Calculated properties

According to DD-PBE0 on HSE06 geometries, a bismuth substitutional on indium in c-indium(III) oxide (charge +1, spin 1/2, on the In site with 6 O at a mean 2.19 Å, about C2 symmetry, nucleus: In with 6 O at 2.11 to 2.26 Å, 3.44 Å from the atom with the most spin, mean of 2 alike) (remark: the isotropic part lacks core polarization) has an isotropic part of the ¹¹⁵In hyperfine interaction of -13.7 MHz and an anisotropic ¹¹⁵In hyperfine interaction constant b (A∥ = a + 2b) of -0.38 MHz.